Computed values

DFT-r2SCAN gives BaMgAsBr (P4/nmm) (+1% biaxial strain in the (110) plane) a strain-induced change in total energy of 1.305 meV atom⁻¹ and an average in-plane stress (tensile positive) of 0.699 GPa.